RuNiAl (Cmcm) was studied in MACE-MPA-0 (machine-learned potential), where its isotropic shear modulus μ (Hill approximation) equals 57.99 GPa, its aggregate Young's modulus Y (VRH) equals 156.9 GPa, its Hill-averaged Poisson ratio equals 0.353, its polycrystalline longitudinal elastic wave velocity v_l equals 5.649 km/s, its polycrystalline transverse sound velocity equals 2.692 km/s and its θ_D from elastic constants equals 384.2 K.